Relaxed structures from a DFT study of a free-standing (10-10) film of 6 cation layers cut from α (corundum, R-3c) Al2O3; indexed on a 4.8 × 4.8 × 13.0 Å cell, bare

They can include metastable forms, forms that only their symmetry keeps from distorting, and reference structures, such as a clean host or a free molecule. Many lattices were held, and may come from another functional. Learned potentials proposed many of the starting structures, and made any amorphous part.

A film (24 Al and 36 O atoms), relaxed in r2SCAN+rVV10:
60
Lattice="4.7496 0 0 0 12.9631 0 0 0 23" pbc="T T F"
O 2.39 0.024 6.987
O 2.35 6.506 6.986
O 2.959 3.317 7.734
O 1.784 9.799 7.734
Al 2.353 1.542 7.822
Al 2.39 8.024 7.822
Al 2.233 5.051 7.921
Al 2.51 11.533 7.922
O 0.698 1.838 8.359
O 4.046 8.319 8.359
O 0.577 4.848 8.541
O 4.166 11.329 8.542
Al 4.43 3.285 8.817
Al 0.313 9.765 8.818
O 3.278 1.126 9.333
O 1.466 7.608 9.333
Al 0.148 0.125 9.354
O 3.063 5.468 9.447
Al 4.596 6.607 9.353
O 1.681 11.949 9.448
O 3.777 3.332 10.546
O 0.968 9.813 10.547
O 0.895 0.969 10.771
Al 2.487 1.83 10.811
O 3.85 7.451 10.771
Al 2.258 8.312 10.811
Al 2.4 4.788 10.993
Al 2.346 11.269 10.993
O 0.737 5.423 11.321
O 4.009 11.905 11.321
O 1.634 3.217 11.678
O 3.112 9.699 11.678
Al 4.72 3.853 12.007
Al 0.026 10.334 12.007
Al 0.113 0.329 12.189
O 3.27 1.19 12.228
Al 4.633 6.81 12.188
O 1.476 7.671 12.228
O 3.343 5.308 12.453
O 1.403 11.79 12.454
Al 2.525 2.034 13.646
O 4.058 3.172 13.552
Al 2.222 8.514 13.647
O 0.69 9.653 13.553
O 0.905 1.032 13.667
O 3.842 7.513 13.666
Al 2.69 5.356 14.183
Al 2.058 11.838 14.183
O 1.794 3.792 14.458
O 2.954 10.274 14.458
O 3.075 0.321 14.641
O 1.673 6.802 14.641
Al 0.138 3.588 15.078
Al 4.61 10.07 15.079
Al 4.731 0.616 15.178
Al 0.017 7.097 15.178
O 4.161 5.323 15.266
O 0.587 11.804 15.266
O 0.021 2.134 16.014
O 4.729 8.615 16.014
